compound & space group & system & theory & remark & result \\
\hline
cubic V$_4$CoOs$_3$ & Im$\bar{3}$m & - & OFR2 & - & near-Fermi-level density of states (DOS, window half-width ≈ 0.4 eV) 0.905 states/eV per atom; near-E$_F$ spin polarization 31.68 %; max. atomic spin moment m$_s$ 1.485 Bohr magnetons \\
orthorhombic V$_4$AlB$_5$ & Amm2 & - & PBEsol & - & calculated energy band gap 0.0 eV \\
orthorhombic TiRhSi & Pnma & (1 0 0) surface, 12.4 Å film & r2SCAN+SOC & doubtful: it includes the strain energy of another functional's geometry & surface energy γ 2.5 J/m² \\
Ga7AlSe5S3 & P3m1 & neutral S-on-Se antisite (site 5 of 5), 48-atom cell, from the pure elements & r2SCAN+D3(BJ) & - & E$_f$ -0.3 eV \\